We ran rev-vdW-DF2 on ZnAl2Se4 (R-3m) (+1% biaxial strain in the (0001) plane) and found that its m_e* is 0.14 m₀.
We ran SevenNet-l3i5 (machine-learned potential) on AlNa₂BO₄ (#82) (remark: without LO-TO splitting) and found that its highest Γ-point phonon frequency is 892 cm^-1.